Calculated properties

| compound | case | method | remark | Br 3d5/2 binding energy (referenced to the vacuum level of the adsorbate-free surface, calibrated to one measured line) [eV] |
|---|---|---|---|---|
| α-cristobalite SiO₂(101) surface with 4.9 NH₂ groups per nm² | Br atom (no bond to the surface; accepting 2 H bonds from N) of reacted HBr (split into Br (with no bond to the surface) and H (on N)), coverage 0.61 × 10¹⁴ cm⁻² | HSE06 ΔSCF on r²SCAN+rVV10 geometries | its lab check passed, but had no case like this; one of several forms of this termination; the surface is metastable, as it has a lower form; other products may be lower | 71.39 |